* monoclinic Y4Fe3Al16 (Pm): r2SCAN maximum local magnetic moment 1.81 μ_B, μ_0M 0.00 T, abs((N_↑ − N_↓)/(N_↑ + N_↓)) at E_F 0.00 %, ferromagnetic stabilization energy relative to the lowest competing magnetic order -50 meV per magnetic atom
* rhombohedral GdNi12B6 (R-3m): r2SCAN (remark: the magnetic order is undecided) maximum local magnetic moment 7.05 μ_B, μ_0M 0.00 T, abs((N_↑ − N_↓)/(N_↑ + N_↓)) at E_F 0.00 %, ferromagnetic stabilization energy relative to the lowest competing magnetic order -1 meV per magnetic atom
* triclinic Lu8Y7TiO18(O2)7 (P1): r2SCAN maximum local magnetic moment 0.45 μ_B, μ_0M 0.00 T, ferromagnetic stabilization energy relative to the lowest competing magnetic order -1 meV per magnetic atom
* Al15ZrW8O48 (P1): HSE06 (remark: the magnetic order is undecided) maximum local magnetic moment 0.43 μ_B, μ_0M 0.02 T